manganese(II) hexafluoroarsenate (Mn(AsF6)2) (#2) | r2SCAN+U+rVV10 | molecular-field ordering temperature: 5.3 K | Curie–Weiss θ: -8.7 K
LiFePO4 (Cmcm) | r2SCAN+U | valence-band separation E_v1 − E_v2 within the VBM spin channel: 1.17 eV
NaPbInCl4 (P21/m) | r2SCAN+rVV10 | electric field gradient (EFG) V_zz at sodium nuclei: -0.92 ×10²¹ V/m² | EFG asymmetry parameter η at the Na site: 0.31 | Na quadrupolar coupling magnitude: 2.32 MHz | maximum sodium nuclear quadrupole resonance (NQR) frequency: 1.18 MHz | electric field gradient (EFG) V_zz at lead nuclei: -7.76 ×10²¹ V/m² | EFG asymmetry parameter η at the Pb site: 0.83
KCuMn2Br8 (#147) | r2SCAN+U+rVV10 | copper 3d density of states at the Fermi energy per eV per copper atom: 0.28 | manganese 3d density of states at the Fermi energy per eV per manganese atom: 0.049 | bromine 4p density of states at the Fermi energy per eV per bromine atom: 0.17
K2CdPb (#63) | DFT-r2SCAN | distance to the convex hull: 0.0 meV atom⁻¹ | cohesive energy of the solid: 1.67 eV/atom | ρ: 4.26 g/cm3 | formation energy with SOC: -0.292 eV/atom
Ag3MnO4 (#12) | r2SCAN+U | first-neighbor distance r(Mn–O): 1.90 angstrom | first-neighbor distance r(Ag–O): 2.12 angstrom
La3GaSi (P21/m) | DFT-r2SCAN | ρ × λ (worst axis): 78.9 ×10⁻¹⁶ Ω m²
Mn2FeZn (P4mm) | DFT-r2SCAN | stiffness matrix element C11: 217 GPa | stiffness matrix element C12: -15.2 GPa | stiffness matrix element C13: 62.7 GPa | stiffness matrix element C33: 151 GPa | stiffness matrix element C44: 86.8 GPa | stiffness matrix element C66: 27.9 GPa
Ba2Cu2ZrS5 (C2/m) | r2SCAN shifted to the HSE06 gap | n(0): 2.70 | high-frequency dielectric constant ε_∞: 7.28 | real part of the complex refractive index at 589 nm: 2.93 | static electronic birefringence: 0.291 | birefringence Δn at 589 nm: 0.543 | threshold energy for direct absorption of 1 per micrometer: 1.25 eV
AgNiPd2O6 (C2/m) | r2SCAN+U | volume scaling exponent of the magnetic moment: -0.16 | bulk modulus B: 64.9 GPa
Ac2O2Se (#164) | DFT-r2SCAN | formation energy per atom: -3.4 eV/atom
Y6AsS5 (C2/m) | DFT-r2SCAN | density of states at the Fermi energy: 0.42 per eV per atom
Y3ScS6 (P21/m) | r2SCAN shifted to the HSE06 gap | n(0): 2.55 | high-frequency dielectric constant ε_∞: 6.50 | real part of the complex refractive index at 589 nm: 2.75 | static electronic birefringence: 0.013 | birefringence Δn at 589 nm: 0.029 | threshold energy for direct absorption of 1 per micrometer: 2.45 eV
CoGaCr4S8 (#216) | DFT-r2SCAN | valence-band separation E_v1 − E_v2 within the VBM spin channel: 0.43 eV
Zr3Pd12Al (#123) | DFT-r2SCAN | real permittivity ε′ at 633 nm: 22 | imaginary part of the relative permittivity at 633 nm: 43
Ba3FeTc2O9 (P-3m1) | r2SCAN+U | formation energy per atom: -2.5 eV/atom
C4H12N10O8 (#2) | DFT-HSE06 | computed min. direct gap: 2.72 eV | computed E_g (with SOC): 2.56 eV
C13H18N2O2S (P-1) | r2SCAN+rVV10 | distance to the convex hull: 195 meV atom⁻¹ | cohesive energy of the solid: 4.61 eV/atom | ρ: 1.43 g/cm3
ScCrO2Br2 (#25) | r2SCAN+U+rVV10 shifted to the HSE06 gap | index of refraction along a at a wavelength of 589 nm: 2.21 | n (E ∥ b, λ = 589 nm): 2.02 | n (E ∥ c, λ = 589 nm): 2.11
C26H20N2O4S4 (#2) | r2SCAN+rVV10 | electric field gradient (EFG) V_zz at nitrogen nuclei: -7.46 ×10²¹ V/m² | EFG asymmetry parameter η at the N site: 0.04 | N quadrupolar coupling magnitude: 3.69 MHz | maximum nitrogen nuclear quadrupole resonance (NQR) frequency: 2.80 MHz
Sr2ScBi2 (#72) | r2SCAN+rVV10 | distance to the convex hull: 62 meV atom⁻¹ | cohesive energy of the solid: 3.58 eV/atom | ρ: 5.85 g/cm3 | formation energy with SOC: -0.913 eV/atom
MgNi4As2 (#136) | DFT-r2SCAN | average Bader volume of Mg: 6.0 Å^3 | average Bader volume of Ni: 12.3 Å^3 | average Bader volume of As: 19.0 Å^3
SrHgCd (#187) | DFT-r2SCAN | lightness (L*): 82 | CIELAB a*: -1 | b* value: 5 | colour coordinate C* (CIELAB): 5
Na3Ba2SrBiSb2 (Amm2) | r2SCAN+rVV10 | computed E_g: 1.2 eV